Relaxed structures from a DFT study of a Si dangling bond (backed by three Si) near the interface of HfO2 on Si(001)

They can include metastable forms and reference structures, such as a clean host or a free molecule. Learned potentials proposed many of the starting structures, and made any amorphous part.

A reaction's end (H4Hf39O90Si104, charge +1, net moment 1 μB), relaxed in r2SCAN:
237
Lattice="10.8885 0 0 0 10.8885 0 -0.3885 -0.5417 31.6355" pbc="T T T"
O 1.326 9.357 0.154
O 1.193 4.153 0.267
Si 7.637 8.381 0.379
Si 0.157 10.488 0.4
Si 5.354 10.707 0.42
Si 2.406 3.078 0.534
Si 10.87 5.194 0.647
Si 7.445 3.183 0.724
Si 5.827 4.975 0.72
Si 2.387 8.224 0.677
Si 1.234 1.321 1.67
Si 9.322 9.482 1.686
Si 6.532 1.34 1.826
Si 9.302 4.03 1.914
Si 3.972 4.111 1.92
Si 6.693 6.798 1.889
Si 3.923 9.504 1.87
Si 1.137 6.753 1.96
Si 8.009 -0.012 3.095
Si 10.725 2.609 3.133
Si 2.549 0.022 3.164
Si 5.28 8.131 3.215
Si 10.625 8.158 3.191
Si 5.216 2.662 3.269
Si 2.584 5.45 3.26
Si 8.051 5.476 3.284
Si 9.35 1.311 4.524
Si 1.187 4.025 4.516
Si 1.154 9.531 4.506
Si 6.662 9.525 4.512
Si 3.872 1.323 4.614
Si 6.625 4.069 4.558
Si 3.908 6.815 4.606
Si 9.38 6.811 4.643
Si 5.289 -0.033 5.903
Si 10.695 -0.027 5.905
Si 2.522 2.705 5.935
Si 8.003 2.697 5.889
Si 5.265 5.427 5.93
Si 10.756 5.408 5.914
Si 2.517 8.178 5.904
Si 7.982 8.179 5.928
Si 1.156 1.343 7.268
Si 6.638 1.341 7.27
Si 3.896 4.07 7.29
Si 9.365 4.06 7.25
Si 1.2 6.786 7.289
Si 6.626 6.806 7.268
Si 3.907 9.511 7.256
Si 9.346 9.517 7.295
Si 2.543 -0.011 8.594
Si 5.273 2.707 8.628
Si 10.706 2.711 8.631
Si 8.006 5.44 8.587
Si 5.252 8.147 8.625
Si 10.706 8.145 8.638
Si 7.988 -0.011 8.657
Si 2.553 5.432 8.666
Si 3.877 1.347 9.966
Si 9.358 1.363 10.002
Si 1.171 4.059 10.014
Si 6.657 4.095 9.952
Si 3.928 6.791 10.017
Si 9.344 6.772 9.99
Si 1.201 9.521 9.964
Si 6.6 9.505 9.998
Si -0.136 0.006 11.33
Si 5.224 0.001 11.33
Si 8.013 2.768 11.33
Si 5.304 5.412 11.35
Si 7.954 8.109 11.338
Si 2.548 8.167 11.334
Si 2.534 2.685 11.366
Si 10.698 5.425 11.371
Si 6.581 1.436 12.604
Si 9.356 9.507 12.589
Si 3.943 4.033 12.684
Si 1.203 6.798 12.685
Si 3.857 9.545 12.72
Si 1.183 1.349 12.782
Si 9.358 4.079 12.78
Si 6.633 6.74 12.771
Si 7.987 0.062 13.799
Si 2.585 5.388 14.01
Si 5.256 8.185 14.027
Si 10.686 8.156 13.981
Si 5.252 2.687 14.105
Si 2.533 -0.008 14.174
Si -0.132 2.755 14.164
Si 8.012 5.409 14.199
Si 6.686 9.623 15.158
Si 9.246 1.33 15.29
Si 3.72 6.965 15.331
Si 1.112 9.465 15.444
Si 3.958 1.305 15.547
Si 6.646 3.972 15.542
Si 1.309 4.119 15.523
Si 9.465 6.787 15.45
H 4.66 6.209 16.412
Si 8.076 8.345 16.462
Si 10.302 -0.271 16.567
Si 1.954 7.671 16.664
Si 5.539 -0.002 16.752
Si 7.703 2.272 16.79
Si 0.338 5.878 16.757
Si 2.896 2.942 16.87
Si 5.34 4.953 17.233
O 9.154 9.498 17.199
O 6.628 1.119 17.323
O 6.922 7.653 17.34
O 4.039 3.997 17.539
O 10.574 0.434 18.025
H 8.374 2.852 17.979
O 4.984 9.908 17.952
O 2.319 2.3 18.246
O 0.003 5.403 18.253
O 5.842 5.63 18.588
Hf 5.978 8.023 19.089
Hf 9.24 10.229 19.321
O 7.729 8.975 19.41
Hf 1.002 1.394 19.475
O 3.885 7.861 19.529
O 1.663 10.276 19.519
Hf 3.661 9.991 19.697
O 10.575 2.825 19.789
O 8.091 0.891 19.887
O 4.34 1.044 19.936
O 8.594 6.133 19.868
O 5.99 2.994 20.047
Hf 10.125 4.84 20.002
Hf 3.965 3.146 20.287
O 10.121 8.73 20.303
O 2.497 4.539 20.5
Hf 6.858 4.93 20.503
O 5.489 9.684 20.592
O 8.525 3.76 20.704
O 10.495 0.365 20.788
Hf 6.257 0.856 20.788
O 6.531 7.11 20.76
O 2.103 1.962 21.074
O 4.83 5.042 21.087
Hf 3.329 6.598 21.142
Hf 8.403 7.84 21.189
Hf 9.214 1.983 21.412
Hf 0.859 9.566 21.485
O 0.363 5.273 21.561
O 1.526 7.634 21.583
O 2.946 10.056 21.622
O 7.614 9.901 21.884
O 7.303 1.915 22.2
O 4.068 2.856 22.288
Hf 1.665 3.805 22.314
O 4.419 7.667 22.31
O 9.148 6.34 22.429
O 6.915 4.924 22.539
O 5.235 0.425 22.64
O -0.214 2.82 22.566
Hf 3.191 0.836 22.768
O 10.184 8.733 22.845
Hf 5.702 9.099 22.772
O 3.039 5.436 22.945
Hf 0.169 6.763 23.019
O 7.431 7.965 23.25
O 1.086 -0.245 23.26
Hf 5.023 4.533 23.263
O 9.243 0.763 23.389
O 2.045 2.251 23.694
Hf 8.622 9.758 23.728
Hf 7.854 6.012 24.043
Hf 0.216 1.475 24.107
Hf 6.778 1.488 24.119
O 0.872 5.038 24.074
O 5.99 3.251 24.444
O 1.641 7.731 24.351
O 6.689 10.354 24.44
O 3.306 -0.27 24.502
O 5.739 6.004 24.527
O 4.98 8.59 24.756
O 9.945 6.66 24.851
Hf 2.625 6 24.971
O 3.674 4.249 25.104
O 8.559 4.424 25.227
Hf 1.661 9.57 25.292
O 5.122 1.327 25.592
O 0.262 2.862 25.552
O 8.883 9.621 25.71
O 0.735 0.398 25.805
O 8.009 1.519 25.762
Hf 10.529 4.805 25.787
O 7.664 7.054 25.854
Hf 4.785 10.27 25.914
Hf 5.687 7.261 26.116
Hf 4.401 2.998 26.417
O 3.671 6.845 26.499
O 1.422 5.671 26.563
Hf 9.422 7.775 26.59
O 0.362 8.706 26.747
O 3.059 9.491 26.803
Hf 7.811 3.293 26.86
O 5.953 4.198 26.906
O 6.236 9.2 27.056
Hf 8.024 -0.133 27.32
O 2.525 2.701 27.348
Hf 0.495 1.832 27.376
O 9.788 3.387 27.368
O 9.902 5.995 27.522
O 4.504 0.326 27.948
O 9.83 0.504 27.871
O 7.099 1.698 28.011
Hf 2.355 6.685 28.142
O 6.136 6.738 28.122
O 8.908 8.908 28.224
O 1.444 0.23 28.561
O 3.693 5.296 28.683
Hf -0.06 9.731 28.708
O 4.748 2.955 28.77
O 7.839 4.322 28.752
Hf 3.132 9.942 28.834
Hf 5.873 4.895 28.891
Hf 10.108 4.632 29.033
O 1.647 8.477 29.02
O 0.548 2.985 29.099
O 6.944 -0.441 29.197
Hf 2.524 3.63 29.161
O 1.217 5.379 29.194
O 4.374 8.428 29.234
Hf 6.362 8.484 29.191
Hf 5.647 1.17 29.284
O 7.491 7.356 30.49
O 10.205 10.26 30.522
O 4.418 -0.044 30.637
O 2.79 2.432 30.742
O 5.36 4.871 30.802
H 7.265 2.306 30.878
O 9.772 5.134 30.918
H 2.653 7.002 31.16
O 6.082 9.015 31.57

A reaction's end (H4Hf39O90Si104, charge +1, net moment 1 μB), relaxed in r2SCAN:
237
Lattice="10.8885 0 0 0 10.8885 0 -0.3885 -0.5417 31.6355" pbc="T T T"
O 1.335 9.354 0.157
O 1.199 4.151 0.269
Si 7.642 8.38 0.377
Si 0.164 10.482 0.399
Si 5.362 10.708 0.421
Si 2.412 3.074 0.536
Si 10.875 5.19 0.648
Si 7.452 3.178 0.725
Si 5.834 4.972 0.718
Si 2.396 8.221 0.68
Si 1.24 1.316 1.672
Si 9.329 9.478 1.687
Si 6.54 1.337 1.831
Si 9.309 4.025 1.917
Si 3.98 4.107 1.921
Si 6.7 6.794 1.889
Si 3.932 9.501 1.873
Si 1.145 6.749 1.962
Si 8.018 -0.016 3.1
Si 10.732 2.605 3.137
Si 2.556 0.018 3.167
Si 5.288 8.126 3.22
Si 10.633 8.155 3.193
Si 5.225 2.659 3.273
Si 2.593 5.446 3.264
Si 8.057 5.472 3.285
Si 9.359 1.306 4.532
Si 1.196 4.02 4.521
Si 1.163 9.526 4.511
Si 6.671 9.52 4.516
Si 3.88 1.319 4.617
Si 6.634 4.065 4.564
Si 3.917 6.809 4.615
Si 9.387 6.807 4.644
Si 5.297 -0.037 5.908
Si 10.705 -0.032 5.913
Si 2.531 2.699 5.941
Si 8.011 2.693 5.897
Si 5.275 5.42 5.941
Si 10.763 5.404 5.918
Si 2.526 8.174 5.912
Si 7.993 8.173 5.932
Si 1.169 1.337 7.278
Si 6.645 1.336 7.277
Si 3.906 4.06 7.3
Si 9.375 4.057 7.257
Si 1.207 6.781 7.295
Si 6.64 6.801 7.276
Si 3.918 9.508 7.266
Si 9.356 9.509 7.302
Si 2.557 -0.014 8.61
Si 5.279 2.693 8.645
Si 10.72 2.708 8.636
Si 8.019 5.436 8.6
Si 5.265 8.142 8.632
Si 10.717 8.141 8.65
Si 7.995 -0.02 8.661
Si 2.559 5.425 8.671
Si 3.89 1.333 10
Si 9.367 1.359 9.999
Si 1.186 4.05 10.027
Si 6.661 4.093 9.958
Si 3.934 6.787 10.016
Si 9.362 6.765 10.007
Si 1.215 9.516 9.979
Si 6.61 9.501 10.011
Si -0.122 0.014 11.333
Si 8.019 2.756 11.323
Si 7.964 8.101 11.348
Si 2.568 8.164 11.348
Si 5.231 -0.026 11.368
Si 2.548 2.686 11.394
Si 5.295 5.403 11.352
Si 10.727 5.421 11.39
Si 6.59 1.438 12.611
Si 9.367 9.515 12.585
Si 3.947 4.04 12.723
Si 1.265 6.767 12.707
Si 1.195 1.343 12.805
Si 9.371 4.062 12.767
Si 6.61 6.748 12.765
Si 3.879 9.499 12.774
Si 7.999 0.068 13.801
Si -0.125 8.183 13.943
Si 5.28 2.698 14.125
Si 7.936 5.33 14.143
Si 2.662 5.437 14.098
Si 5.23 8.109 14.117
Si 2.551 -0.019 14.196
Si -0.144 2.745 14.179
Si 6.635 9.666 15.13
Si 9.262 6.935 15.197
Si 9.237 1.332 15.313
Si 1.351 4.081 15.512
Si 1.143 9.443 15.479
Si 3.966 1.319 15.56
Si 6.591 4.015 15.618
Si 3.979 6.736 15.622
H 10.096 6.202 16.312
Si 8.024 8.434 16.439
Si 10.316 -0.274 16.575
Si 2.126 7.699 16.691
Si 5.529 0.016 16.762
Si 7.686 2.297 16.809
Si 2.925 2.95 16.895
Si 0.704 5.822 16.945
Si 5.152 5.206 17.111
O 9.164 9.489 17.189
O 6.631 1.119 17.339
O 6.944 7.66 17.321
O 4.02 4.034 17.554
O 4.981 9.904 17.949
O 10.565 0.433 18.032
H 8.385 2.847 17.996
O 2.331 2.312 18.27
O 0.192 5.432 18.389
O 5.729 5.758 18.534
Hf 5.953 7.996 19.055
Hf 9.217 10.233 19.323
O 7.711 8.975 19.391
Hf 0.987 1.405 19.48
O 3.86 7.88 19.531
O 1.655 10.29 19.52
Hf 3.655 9.997 19.698
O 10.556 2.841 19.784
O 8.585 6.125 19.812
O 8.08 0.903 19.885
O 4.331 1.054 19.93
O 5.981 3.009 20.032
Hf 10.109 4.849 20.062
Hf 3.95 3.161 20.243
O 10.108 8.737 20.299
O 2.484 4.545 20.5
Hf 6.831 4.939 20.457
O 5.478 9.694 20.599
O 8.504 3.77 20.726
O 6.525 7.11 20.738
O 10.481 0.371 20.787
Hf 6.243 0.866 20.779
O 2.086 1.96 21.076
O 4.816 5.051 21.057
Hf 3.318 6.603 21.133
Hf 8.385 7.847 21.17
Hf 9.201 1.987 21.414
Hf 0.85 9.573 21.48
O 0.371 5.268 21.592
O 1.515 7.64 21.578
O 2.938 10.06 21.622
O 7.623 9.892 21.867
O 7.292 1.916 22.193
O 4.045 2.873 22.262
Hf 1.682 3.801 22.321
O 4.418 7.665 22.3
O 9.148 6.34 22.391
O 6.9 4.945 22.502
O 5.23 0.437 22.634
O -0.213 2.818 22.562
Hf 3.188 0.844 22.758
O 10.184 8.736 22.848
Hf 5.695 9.101 22.758
O 3.042 5.442 22.94
Hf 0.169 6.771 23.022
Hf 5.021 4.536 23.239
O 7.426 7.961 23.233
O 1.078 -0.243 23.258
O 9.229 0.767 23.388
O 2.045 2.247 23.701
Hf 8.618 9.756 23.72
Hf 7.847 6.01 24.02
Hf 0.209 1.477 24.103
Hf 6.776 1.488 24.112
O 0.877 5.04 24.081
O 1.641 7.732 24.349
O 5.987 3.251 24.415
O 6.682 10.351 24.423
O 3.303 -0.267 24.495
O 5.74 5.999 24.516
O 4.973 8.588 24.748
O 9.935 6.659 24.836
Hf 2.625 5.998 24.968
O 3.672 4.247 25.097
O 8.555 4.424 25.215
Hf 1.659 9.574 25.284
O 0.255 2.862 25.548
O 5.125 1.33 25.588
O 8.877 9.623 25.703
O 0.731 0.4 25.802
O 8.002 1.518 25.76
Hf 10.525 4.807 25.78
O 7.661 7.055 25.835
Hf 4.783 10.269 25.904
Hf 5.686 7.259 26.105
Hf 4.392 2.996 26.413
O 3.672 6.841 26.498
O 1.419 5.673 26.561
Hf 9.415 7.777 26.581
O 0.356 8.707 26.739
O 3.057 9.491 26.795
Hf 7.808 3.295 26.855
O 5.948 4.193 26.898
O 6.234 9.2 27.047
Hf 8.02 -0.13 27.316
O 2.518 2.701 27.346
Hf 0.491 1.832 27.372
O 9.785 3.39 27.364
O 9.897 5.997 27.514
O 4.502 0.326 27.942
O 9.827 0.503 27.869
O 7.1 1.701 28.012
Hf 2.351 6.681 28.136
O 6.135 6.736 28.113
O 8.903 8.906 28.217
O 1.442 0.228 28.556
O 7.835 4.325 28.746
O 3.689 5.295 28.685
Hf -0.062 9.729 28.7
O 4.744 2.955 28.764
Hf 3.131 9.939 28.825
Hf 5.868 4.894 28.885
Hf 10.102 4.634 29.028
O 1.647 8.475 29.012
O 0.542 2.984 29.098
O 6.942 -0.442 29.189
Hf 2.518 3.629 29.161
O 1.212 5.378 29.191
O 4.38 8.435 29.235
Hf 6.366 8.481 29.183
Hf 5.644 1.17 29.279
O 7.493 7.356 30.487
O 10.211 10.249 30.52
O 4.426 -0.039 30.64
O 2.791 2.43 30.741
O 5.367 4.867 30.799
H 7.273 2.299 30.88
O 9.774 5.127 30.919
H 2.662 7 31.162
O 6.09 9.017 31.572

A reaction's end (H4Hf39O90Si104, charge +1, net moment 1 μB), relaxed in r2SCAN:
237
Lattice="10.8885 0 0 0 10.8885 0 -0.3885 -0.5417 31.6355" pbc="T T T"
O 1.338 9.343 0.157
O 1.201 4.14 0.271
Si 7.643 8.373 0.372
Si 0.168 10.472 0.399
Si 5.366 10.705 0.423
Si 2.415 3.064 0.531
Si 10.878 5.18 0.649
Si 7.457 3.171 0.726
Si 5.837 4.963 0.718
Si 2.401 8.211 0.678
Si 1.247 1.305 1.671
Si 9.333 9.465 1.685
Si 6.548 1.328 1.833
Si 9.313 4.014 1.92
Si 3.985 4.093 1.92
Si 6.706 6.785 1.888
Si 3.938 9.491 1.872
Si 1.152 6.737 1.961
Si 8.024 -0.031 3.099
Si 10.738 2.592 3.137
Si 2.562 0.006 3.168
Si 5.293 8.114 3.219
Si 10.636 8.14 3.191
Si 5.229 2.647 3.274
Si 2.598 5.431 3.263
Si 8.062 5.461 3.287
Si 9.367 1.29 4.53
Si 1.204 4.004 4.521
Si 1.165 9.51 4.508
Si 6.678 9.505 4.517
Si 3.888 1.305 4.62
Si 6.639 4.051 4.564
Si 3.924 6.793 4.613
Si 9.395 6.792 4.647
Si 5.305 -0.054 5.91
Si 10.711 -0.049 5.913
Si 2.539 2.685 5.944
Si 8.017 2.674 5.894
Si 5.28 5.404 5.941
Si 10.771 5.385 5.92
Si 2.527 8.155 5.906
Si 7.999 8.158 5.935
Si 1.176 1.318 7.276
Si 6.655 1.319 7.28
Si 3.915 4.044 7.306
Si 9.381 4.033 7.255
Si 1.218 6.759 7.298
Si 6.644 6.783 7.277
Si 3.917 9.489 7.256
Si 9.363 9.493 7.306
Si 2.566 -0.032 8.606
Si 5.29 2.675 8.649
Si 10.725 2.683 8.637
Si 8.024 5.409 8.595
Si 5.256 8.122 8.622
Si 10.725 8.118 8.648
Si 8.006 -0.036 8.669
Si 2.572 5.408 8.683
Si 3.9 1.311 9.998
Si 9.382 1.339 10.014
Si 1.197 4.021 10.025
Si 6.673 4.071 9.967
Si 9.367 6.736 9.997
Si 3.95 6.769 10.035
Si 1.227 9.493 9.973
Si 6.595 9.482 9.993
Si -0.103 -0.023 11.338
Si 8.036 2.743 11.338
Si 7.925 8.053 11.308
Si 5.24 -0.041 11.372
Si 2.561 2.657 11.395
Si 5.319 5.384 11.372
Si 10.728 5.386 11.384
Si 2.581 8.16 11.356
Si 9.313 9.482 12.517
Si 6.603 1.42 12.617
Si 3.959 4.018 12.723
Si 1.29 6.73 12.69
Si 1.214 1.31 12.812
Si 9.382 4.047 12.793
Si 6.644 6.711 12.8
Si 3.906 9.478 12.793
Si 7.997 0.025 13.799
Si 10.541 7.955 13.802
Si 5.319 2.707 14.127
Si 2.666 5.401 14.104
Si 5.257 8.082 14.128
Si 2.635 0.015 14.215
Si -0.105 2.725 14.172
Si 8.017 5.358 14.212
H 0.456 9.232 14.376
Si 6.695 9.597 15.158
Si 9.264 1.301 15.276
Si 1.328 4.09 15.528
Si 9.467 6.755 15.479
Si 4.027 1.347 15.583
Si 6.633 4.011 15.63
Si 3.994 6.704 15.613
Si 1.335 9.55 15.687
Si 8.111 8.361 16.461
Si 10.325 -0.254 16.611
Si 2.056 7.546 16.612
Si 5.578 -0.007 16.763
Si 7.729 2.273 16.796
Si 0.36 5.854 16.756
Si 2.921 2.967 16.902
Si 5.168 5.192 17.119
O 9.208 9.483 17.208
O 6.688 1.088 17.338
O 6.971 7.657 17.333
O 4.031 4.031 17.567
O 10.535 0.485 18.05
H 8.453 2.813 17.971
O 4.995 9.902 17.95
O 2.328 2.315 18.269
O -0.012 5.422 18.254
O 5.73 5.768 18.538
Hf 5.95 8.013 19.046
Hf 9.205 10.253 19.34
O 7.698 9 19.393
Hf 0.984 1.424 19.488
O 3.853 7.9 19.525
O 1.647 10.305 19.505
Hf 3.651 10.015 19.7
O 10.56 2.86 19.797
O 8.558 6.158 19.841
O 8.071 0.925 19.897
O 4.326 1.073 19.919
O 5.971 3.029 20.031
Hf 10.095 4.872 20.006
Hf 3.942 3.18 20.239
O 10.094 8.755 20.311
O 2.471 4.564 20.488
Hf 6.818 4.963 20.461
O 5.468 9.719 20.605
O 8.494 3.792 20.692
O 6.498 7.141 20.746
O 10.476 0.392 20.796
Hf 6.232 0.893 20.784
O 2.083 1.983 21.078
O 4.803 5.072 21.058
Hf 3.31 6.627 21.128
Hf 8.367 7.86 21.177
Hf 9.191 2.019 21.41
Hf 0.839 9.591 21.485
O 0.346 5.296 21.558
O 1.506 7.661 21.576
O 2.924 10.089 21.616
O 7.615 9.913 21.871
O 7.285 1.947 22.197
O 4.047 2.886 22.256
Hf 1.655 3.829 22.304
O 4.396 7.693 22.304
O 9.132 6.366 22.41
O 6.89 4.957 22.504
O 5.222 0.459 22.638
O -0.231 2.845 22.568
Hf 3.179 0.869 22.761
Hf 5.686 9.12 22.758
O 3.026 5.457 22.933
O 10.181 8.759 22.858
Hf 0.154 6.787 23.012
Hf 5.007 4.55 23.237
O 7.411 7.981 23.239
O 1.073 -0.221 23.259
O 9.219 0.788 23.393
O 2.033 2.276 23.691
Hf 8.609 9.777 23.722
Hf 7.835 6.025 24.025
Hf 0.201 1.498 24.101
Hf 6.769 1.507 24.113
O 0.86 5.059 24.068
O 1.63 7.75 24.345
O 5.97 3.267 24.42
O 6.672 10.371 24.426
O 3.294 -0.245 24.497
O 5.726 6.016 24.514
O 4.964 8.605 24.749
O 9.928 6.674 24.84
Hf 2.613 6.016 24.96
O 3.66 4.265 25.092
O 8.544 4.437 25.217
Hf 1.65 9.591 25.281
O 0.25 2.88 25.549
O 5.119 1.346 25.594
O 8.864 9.636 25.706
O 0.721 0.416 25.8
O 7.993 1.533 25.764
Hf 10.515 4.822 25.777
O 7.65 7.066 25.84
Hf 4.776 10.285 25.905
Hf 5.674 7.274 26.104
Hf 4.387 3.016 26.406
O 3.66 6.853 26.494
O 1.409 5.685 26.554
Hf 9.406 7.789 26.58
O 0.346 8.723 26.739
O 3.049 9.503 26.794
Hf 7.801 3.308 26.859
O 5.943 4.21 26.899
O 6.226 9.213 27.049
Hf 8.013 -0.117 27.318
O 2.513 2.714 27.343
Hf 0.484 1.844 27.371
O 9.778 3.401 27.365
O 9.89 6.01 27.515
O 4.494 0.335 27.945
O 9.821 0.515 27.871
O 7.095 1.715 28.018
Hf 2.341 6.689 28.131
O 6.123 6.747 28.112
O 8.895 8.917 28.219
O 1.436 0.238 28.555
O 7.828 4.338 28.749
O 3.682 5.306 28.684
Hf -0.068 9.739 28.696
O 4.738 2.967 28.762
Hf 3.124 9.947 28.822
Hf 5.861 4.906 28.886
Hf 10.097 4.644 29.027
O 1.641 8.482 29.009
O 0.538 2.993 29.098
O 6.935 -0.43 29.191
Hf 2.515 3.636 29.158
O 1.205 5.386 29.188
O 4.378 8.449 29.239
Hf 6.363 8.491 29.181
Hf 5.636 1.18 29.28
O 7.489 7.352 30.481
O 10.212 10.247 30.524
O 4.429 -0.032 30.649
O 2.79 2.429 30.734
O 5.361 4.865 30.802
H 7.281 2.293 30.882
O 9.774 5.121 30.924
H 2.668 6.994 31.159
O 6.093 9.013 31.573

A reaction's end (H4Hf39O90Si104, charge +1, net moment 1 μB), relaxed in r2SCAN:
237
Lattice="10.8885 0 0 0 10.8885 0 -0.3885 -0.5417 31.6355" pbc="T T T"
O 1.337 9.348 0.159
O 1.195 4.145 0.278
Si 7.645 8.382 0.376
Si 0.165 10.476 0.393
Si 5.37 10.714 0.423
Si 2.412 3.071 0.532
Si 10.872 5.187 0.644
Si 7.455 3.177 0.726
Si 5.836 4.969 0.714
Si 2.401 8.216 0.675
Si 1.241 1.311 1.667
Si 9.333 9.475 1.687
Si 6.545 1.338 1.837
Si 9.308 4.024 1.919
Si 3.982 4.102 1.918
Si 6.702 6.792 1.886
Si 3.936 9.499 1.867
Si 1.147 6.745 1.958
Si 8.02 -0.022 3.102
Si 10.733 2.599 3.135
Si 2.556 0.013 3.164
Si 5.288 8.122 3.218
Si 10.635 8.15 3.192
Si 5.225 2.657 3.276
Si 2.593 5.44 3.261
Si 8.056 5.469 3.288
Si 9.361 1.301 4.53
Si 1.196 4.013 4.517
Si 1.163 9.521 4.507
Si 6.671 9.514 4.516
Si 3.879 1.313 4.614
Si 6.633 4.062 4.565
Si 3.917 6.803 4.61
Si 9.389 6.803 4.643
Si 5.295 -0.044 5.91
Si 10.705 -0.039 5.917
Si 2.53 2.693 5.943
Si 8.011 2.686 5.899
Si 5.273 5.415 5.945
Si 10.763 5.396 5.919
Si 2.523 8.167 5.912
Si 7.992 8.167 5.937
Si 1.168 1.33 7.277
Si 6.644 1.328 7.276
Si 9.373 4.05 7.255
Si 3.904 4.053 7.299
Si 1.207 6.772 7.293
Si 6.637 6.794 7.278
Si 3.914 9.499 7.261
Si 9.355 9.503 7.304
Si 2.554 -0.024 8.615
Si 10.716 2.701 8.643
Si 8.017 5.426 8.608
Si 5.258 8.135 8.638
Si 7.992 -0.026 8.672
Si 5.279 2.686 8.652
Si 2.56 5.418 8.682
Si 10.715 8.127 8.658
Si 3.888 1.324 9.996
Si 9.365 1.352 10.004
Si 1.182 4.044 10.025
Si 6.659 4.082 9.965
Si 3.936 6.777 10.026
Si 9.356 6.755 10.012
Si 1.214 9.501 9.978
Si 6.602 9.49 10.011
Si -0.13 -0.007 11.337
Si 8.018 2.751 11.345
Si 5.226 -0.036 11.38
Si 2.545 2.676 11.396
Si 5.306 5.398 11.376
Si 10.721 5.41 11.406
Si 7.946 8.089 11.361
Si 2.562 8.151 11.364
Si 6.581 1.428 12.618
Si 9.358 9.492 12.581
Si 3.94 4.033 12.718
Si 1.244 6.767 12.718
Si 1.194 1.323 12.789
Si 9.364 4.06 12.789
Si 6.626 6.728 12.801
Si 3.88 9.486 12.781
Si 7.99 0.044 13.82
Si 10.691 8.148 13.965
Si 5.277 2.698 14.139
Si 2.647 5.413 14.102
Si 5.216 8.083 14.144
Si 2.542 -0.033 14.196
Si -0.129 2.725 14.17
Si 7.993 5.369 14.212
Si 6.67 9.598 15.145
Si 9.238 1.326 15.307
Si 9.464 6.767 15.407
Si 1.12 9.42 15.434
Si 1.302 4.093 15.507
Si 3.962 1.307 15.55
Si 6.596 4.025 15.611
Si 3.921 6.727 15.64
Si 8.102 8.347 16.449
Si 10.323 10.603 16.568
Si 0.335 5.87 16.73
Si 1.985 7.624 16.67
Si 5.549 -0.013 16.761
Si 7.683 2.297 16.802
Si 2.904 2.962 16.894
Si 5.139 5.207 17.113
O 9.171 9.487 17.192
O 6.635 1.109 17.321
O 6.959 7.65 17.32
O 4.021 4.022 17.547
O 10.581 0.424 18.025
H 8.38 2.839 17.993
O 4.992 9.892 17.954
H 2.175 8.053 18.073
O -0.015 5.41 18.231
O 2.335 2.308 18.269
O 5.724 5.757 18.535
Hf 5.968 7.996 19.054
Hf 9.224 10.232 19.32
O 7.718 8.976 19.395
Hf 0.994 1.399 19.475
O 1.666 10.292 19.539
O 3.904 7.887 19.576
Hf 3.669 10 19.712
O 10.57 2.839 19.783
O 8.573 6.144 19.839
O 8.081 0.902 19.878
O 4.335 1.058 19.926
O 5.98 3.014 20.026
Hf 10.11 4.857 19.984
Hf 3.951 3.165 20.238
O 10.114 8.741 20.303
O 2.484 4.552 20.487
Hf 6.832 4.949 20.459
O 5.491 9.715 20.611
O 8.507 3.775 20.675
O 10.483 0.376 20.786
Hf 6.248 0.882 20.778
O 6.518 7.123 20.752
O 2.092 1.968 21.072
O 4.818 5.055 21.063
Hf 3.333 6.613 21.143
Hf 8.387 7.85 21.176
Hf 9.206 2.005 21.395
O 0.352 5.281 21.547
Hf 0.857 9.577 21.482
O 1.522 7.646 21.579
O 2.95 10.068 21.635
O 7.63 9.9 21.875
O 7.302 1.936 22.185
O 4.061 2.87 22.255
Hf 1.66 3.813 22.294
O 4.42 7.669 22.328
O 9.142 6.351 22.411
O 6.905 4.942 22.502
O 5.241 0.454 22.642
O -0.223 2.828 22.56
Hf 3.196 0.86 22.758
O 10.187 8.741 22.849
Hf 5.701 9.11 22.758
O 3.037 5.435 22.936
Hf 0.163 6.77 23.005
Hf 5.022 4.532 23.237
O 7.423 7.97 23.243
O 1.078 -0.239 23.261
O 9.226 0.776 23.393
O 2.041 2.263 23.686
Hf 8.624 9.763 23.719
Hf 7.843 6.015 24.021
Hf 0.211 1.483 24.096
Hf 6.786 1.493 24.101
O 0.866 5.044 24.062
O 1.639 7.735 24.346
O 6 3.257 24.416
O 6.684 10.358 24.43
O 3.302 -0.252 24.5
O 5.733 6.002 24.514
O 9.937 6.663 24.838
O 4.973 8.597 24.752
Hf 2.621 5.998 24.954
O 3.672 4.246 25.093
O 8.552 4.426 25.212
Hf 1.661 9.579 25.276
O 0.256 2.865 25.545
O 5.129 1.339 25.586
O 8.878 9.624 25.705
O 0.729 0.403 25.799
O 8.004 1.519 25.762
Hf 10.52 4.808 25.771
O 7.656 7.052 25.842
Hf 4.79 10.279 25.899
Hf 5.679 7.262 26.1
Hf 4.388 2.998 26.411
O 1.415 5.664 26.549
O 3.665 6.839 26.491
Hf 9.413 7.777 26.575
O 0.358 8.708 26.741
Hf 7.801 3.297 26.845
O 3.062 9.489 26.791
O 5.942 4.198 26.897
O 6.238 9.207 27.048
Hf 8.019 -0.126 27.31
O 2.514 2.702 27.344
Hf 0.486 1.832 27.367
O 9.778 3.387 27.359
O 9.897 5.997 27.511
O 4.5 0.333 27.938
O 9.827 0.502 27.869
O 7.099 1.708 28.011
Hf 2.334 6.676 28.12
O 6.125 6.741 28.112
O 8.9 8.904 28.217
O 1.441 0.227 28.554
O 7.83 4.331 28.743
O 3.679 5.301 28.684
Hf -0.062 9.726 28.69
O 4.738 2.961 28.766
Hf 3.132 9.936 28.81
Hf 5.862 4.899 28.879
Hf 10.092 4.631 29.02
O 1.652 8.47 29.009
O 0.537 2.983 29.096
O 6.945 -0.433 29.191
Hf 2.512 3.63 29.155
O 1.203 5.376 29.186
Hf 6.38 8.488 29.173
Hf 5.642 1.174 29.274
O 4.4 8.461 29.254
O 7.497 7.358 30.488
O 10.21 10.242 30.518
O 4.438 -0.019 30.653
O 2.787 2.433 30.738
O 5.365 4.867 30.799
H 7.286 2.295 30.886
O 9.77 5.12 30.918
H 2.666 6.994 31.159
O 6.101 9.025 31.587
